Calculated properties

Crystal	Theory	Result
lone Sn in Y2O3 at Δμ(O) = −2 eV	VASP (PBEsol, Makov-Payne)	depth of the first electron 1.04 eV; relaxation energy of the first electron 1.17 eV; optical depth of the first electron 2.21 eV; correlation energy U -0.479 eV; binding energy 0.000 eV
complex of one La impurity and an adjacent vacancy (CN = 4 vacant site) in polar-phase HfO₂ with Δμ(O) = −4.15 eV	VASP (PBEsol, Makov-Payne)	depth of the first electron 1.50 eV; relaxation energy of the first electron 1.15 eV
Sn-adjacent fourfold vacancy in the ZrO₂ lattice at a Δμ(O) of −2 eV	VASP (PBEsol, Makov-Payne)	depth of the first electron 1.50 eV; relaxation energy of the first electron 1.39 eV; correlation energy U -0.616 eV